## WMoS4 (P-6m2), Cr substituting for W, 1 in 4
PBE+D3(BJ) results
remark: doubtful
ΔE_sub: 0.58 eV